{"compound": "InClBr2", "space_group": "Cm", "method": "r2SCAN+D3(BJ)", "calculated E_gap [eV]": 3.3}